1. Q³ α-cristobalite SiO<sub>2</sub>(101) surface (4.9 SiOH nm⁻²), band of the rock of CH3 bonded to C (mixed with the Si-O stretch of O bonded to Al and Si; the 2nd highest in wavenumber of 5 such; 3 modes per cell) at the reacting site after the step O-SiMe3* + [AlMe2(OiPr)]2 → O-Al2Me3(OiPr)2* + SiMe4 (earlier: SiMe3(NMe2) binds at O-H and loses NMe2 as HNMe2), in-plane cell area of 1.6 nm²: r2SCAN+rVV10 (remark: such values missed their lab check in r2SCAN+rVV10; the product may have lower forms) intensity-weighted mean harmonic frequency 1132 cm⁻¹